Calculated properties

GdBiSO₂ [Cm, No. 8] was studied in PBEsol, where its calculated band gap Eg equals 1.6 eV.
C₄H₄Cl₂HgN₂ [C2/c, No. 15] was studied in r2SCAN+D3(BJ), where its calculated band gap Eg equals 2.5 eV.
BaMgAgGa [R3m] (at 3 GPa) was studied in PBEsol, where its calculated band gap Eg equals 0.0 eV.
ordered CaS₀.₂₅Se₀.₇₅ [R3̄m, No. 166] was studied in revPBE0, where its calculated band gap Eg equals 3.8 eV.
Nb2MnCu9 [P4/mmm] (on the lattice of Nb2MnPt9) was studied in HSE06, where its calculated band gap Eg equals 0.0 eV.
Within PBEsol, Na₂CoF₂Cl₂ [C2/m, No. 12] (spins up-down-up-down) (remark: doubtful: the gap is so narrow that the bands may be crossed or inverted) is found to have a calculated band gap Eg of 0.1 eV.
dicobalt boride (Co₂B) [I4/mcm, No. 140] (+1% uniaxial strain along [110]) was studied in HSE06, where its calculated band gap Eg equals 0.0 eV. Experimentally, unstrained Co2B (I4/mcm) has a band gap of 0 eV (a metal, no gap).
Mg₆SeS₂Te₃ [P31m, No. 157] (+1% biaxial strain in the (0001) plane, other dimensions held) was studied in HSE06, where its calculated band gap Eg equals 2.4 eV.
Within HSE06, Pb₃TaTi₂O₉ [P3̄m1, No. 164] is found to have a calculated band gap Eg of 0.0 eV.
YMnRh2 [Pmmm] was studied in r2SCAN, where its calculated band gap Eg equals 0.0 eV.
ordered Sr₀.₅Ca₀.₅PdGa₂Si [C2, No. 5] was studied in HSE06, where its calculated band gap Eg equals 0.0 eV.
ordered Ba₀.₅Sr₀.₅Bi₂O₄ [Cm, No. 8] was studied in RS-DDH, where its calculated band gap Eg equals 4.1 eV.
LuCuO₂ [P6₃/mmc, No. 194] was studied in HSEsol, where its calculated band gap Eg equals 3.9 eV.
ordered Al₀.₅Ga₀.₅NbO₄ [Cm, No. 8] (+1% uniaxial strain along [001]) was studied in HSE12s, where its calculated band gap Eg equals 5.2 eV.
Within HSE06, RuRhCo₂Al₄ [I4/mmm, No. 139] (+1.5% biaxial strain in the (001) plane, other dimensions held) is found to have a calculated band gap Eg of 0.0 eV.
Within MGGAC, GeCN2 [P63/mmc] is found to have a calculated band gap Eg of 0.3 eV.